{"compound": "MgLaCuP2", "space_group": "P3m1", "method": "DFT (PBEsol)", "remark": "doubtful", "ε_∞ (isotropic average)": 14.49, "n_∞ (orientational average)": 3.806}